| Compound | Space group | System | Functional | Remark | Result | experiment |
|---|---|---|---|---|---|---|
| tetragonal MgZn4Te5 | I-4, tetragonal | (312) face | band alignment in G0W0 (on r2SCAN's bands) | - | G₀W₀ ionization energy (IE) of the lowest-energy facet 6.38 eV; depth of the G0W0 quasiparticle conduction band edge below the vacuum level 3.53 eV | - |
| orthorhombic silver tricyanomethanide | Ima2, orthorhombic | (010) face | band alignment in G0W0 (on r2SCAN's bands) | - | G₀W₀ ionization energy (IE) of the lowest-energy facet 7.44 eV; depth of the G0W0 quasiparticle conduction band edge below the vacuum level 1.60 eV | - |
| orthorhombic MgHg2Se3 | Imm2, orthorhombic | (010) face | band alignment in G0W0 (on r2SCAN's bands) | - | G₀W₀ ionization energy (IE) of the lowest-energy facet 6.82 eV; depth of the G0W0 quasiparticle conduction band edge below the vacuum level 5.73 eV | - |
| orthorhombic Sm3GaO6 | Cmc2_1, orthorhombic | (110) face | band alignment in G0W0 (on r2SCAN's bands) | 4f levels left out | G₀W₀ ionization energy (IE) of the lowest-energy facet 6.60 eV; depth of the G0W0 quasiparticle conduction band edge below the vacuum level 0.74 eV | - |
| Sc4Zr3O12 | P-1 | (112) surface | band alignment in G0W0 (on r2SCAN's bands) | - | G₀W₀ ionization energy (IE) of the lowest-energy facet 8.08 eV; E_vac − E_CBM (G0W0, most stable face) 1.65 eV | - |
| triclinic Bi2AsS2 | P-1, triclinic | (001) face | band alignment in G0W0 (on r2SCAN's bands) | - | G₀W₀ ionization energy (IE) of the lowest-energy facet 6.28 eV; depth of the G0W0 quasiparticle conduction band edge below the vacuum level 5.27 eV | - |
| cubic HgCd7Te8 | F-43m, cubic | (110) face | band alignment in G0W0 (on r2SCAN's bands) | - | G₀W₀ ionization energy (IE) of the lowest-energy facet 6.21 eV; depth of the G0W0 quasiparticle conduction band edge below the vacuum level 4.77 eV | - |
| orthorhombic Na4(AsO4)(OH) | Pnma, orthorhombic | (100) face | band alignment in G0W0 (on r2SCAN's bands) | about 1.2 eV less on a face of like energy | G₀W₀ ionization energy (IE) of the lowest-energy facet 8.92 eV; depth of the G0W0 quasiparticle conduction band edge below the vacuum level 1.51 eV | - |
| tetragonal KAg2AsSe4 | I-42m, tetragonal | (101) face | band alignment in G0W0 (on r2SCAN's bands) | about 1.1 eV more on a face of like energy | G₀W₀ ionization energy (IE) of the lowest-energy facet 4.37 eV; depth of the G0W0 quasiparticle conduction band edge below the vacuum level 3.53 eV | - |
| rhombohedral ScGa(BO3)2 | R-3, rhombohedral | (10-14) face | band alignment in G0W0 (on r2SCAN's bands) | - | G₀W₀ ionization energy (IE) of the lowest-energy facet 9.49 eV; depth of the G0W0 quasiparticle conduction band edge below the vacuum level 1.61 eV | - |
| AlAs3O6 | Cc | (010) surface | band alignment in G0W0 (on r2SCAN's bands) | - | G₀W₀ ionization energy (IE) of the lowest-energy facet 8.41 eV; depth of the G0W0 quasiparticle conduction band edge below the vacuum level 2.23 eV | - |
| monoclinic NaTl(SO4)2 | C2/m, monoclinic | (001) face | band alignment in G0W0 (on r2SCAN's bands) | about 2.0 eV more on a face of like energy | G₀W₀ ionization energy (IE) of the lowest-energy facet 7.94 eV; depth of the G0W0 quasiparticle conduction band edge below the vacuum level 3.03 eV | - |
| monoclinic Li5AlSi2O8 | Pc, monoclinic | (010) face | band alignment in G0W0 (on r2SCAN's bands) | - | G₀W₀ ionization energy (IE) of the lowest-energy facet 8.53 eV; depth of the G0W0 quasiparticle conduction band edge below the vacuum level -0.20 eV | - |
| monoclinic tristrontium aluminate | P2_1/c, monoclinic | (10-1) face | band alignment in G0W0 (on r2SCAN's bands) | - | G₀W₀ ionization energy (IE) of the lowest-energy facet 6.90 eV; depth of the G0W0 quasiparticle conduction band edge below the vacuum level 1.23 eV | - |
| rhombohedral GaAlSb2 | R3m, rhombohedral | (11-20) face | band alignment in G0W0 (on r2SCAN's bands) | - | G₀W₀ ionization energy (IE) of the lowest-energy facet 5.46 eV; depth of the G0W0 quasiparticle conduction band edge below the vacuum level 4.27 eV | - |
| α-Al2O3 | R-3c | (0001) surface | band alignment in G0W0 (on r2SCAN's bands) | about 0.6 eV more on a face of like energy | G₀W₀ ionization energy (IE) of the lowest-energy facet 8.60 eV; E_vac − E_CBM (G0W0, most stable face) -1.11 eV | Al2O3 (phase not stated): electron affinity = 1.92 eV |
| cubic double perovskite Ba2CaMoO6 | - | (100) face | band alignment in G0W0 (on r2SCAN's bands) | edges about 0.4 eV deeper on a face of like energy | G₀W₀ ionization energy (IE) of the lowest-energy facet 6.15 eV; E_vac − E_CBM (G0W0, most stable face) 2.26 eV | - |
| rhombohedral KLiBi2S4 | R-3m, rhombohedral | (01-18) face | band alignment in G0W0 (on r2SCAN's bands) | - | G₀W₀ ionization energy (IE) of the lowest-energy facet 5.46 eV; E_vac − E_CBM (G0W0, most stable face) 3.12 eV | - |
| tetragonal Zn2SeS | P-4m2, tetragonal | (100) face | band alignment in G0W0 (on r2SCAN's bands) | - | G₀W₀ ionization energy (IE) of the lowest-energy facet 6.99 eV; depth of the G0W0 quasiparticle conduction band edge below the vacuum level 3.86 eV | - |
| CdC6O4N10H8 | C2/c | (001) surface | band alignment in G0W0 (on r2SCAN's bands) | - | G₀W₀ ionization energy (IE) of the lowest-energy facet 7.47 eV; E_vac − E_CBM (G0W0, most stable face) -0.05 eV | - |
| cubic Cd4SeS3 | P-43m, cubic | (110) face | band alignment in G0W0 (on r2SCAN's bands) | - | G₀W₀ ionization energy (IE) of the lowest-energy facet 7.10 eV; depth of the G0W0 quasiparticle conduction band edge below the vacuum level 4.97 eV | - |
| Sr2GaTaO6 | I4/m | (001) surface | band alignment in G0W0 (on r2SCAN's bands) | from the mean of two faces 2.2 eV apart; about 1.9 eV more on a face of like energy | G₀W₀ ionization energy (IE) of the lowest-energy facet 6.60 eV; depth of the G0W0 quasiparticle conduction band edge below the vacuum level 0.24 eV | - |
| alpha-GaPO4 | P3121 | (01-12) surface | band alignment in G0W0 (on r2SCAN's bands) | - | G₀W₀ ionization energy (IE) of the lowest-energy facet 10.47 eV; E_vac − E_CBM (G0W0, most stable face) 2.15 eV | - |
| CuPt-ordered GaAlAs2 | R3m, rhombohedral | (01-18) face | band alignment in G0W0 (on r2SCAN's bands) | - | G₀W₀ ionization energy (IE) of the lowest-energy facet 6.04 eV; depth of the G0W0 quasiparticle conduction band edge below the vacuum level 4.06 eV | - |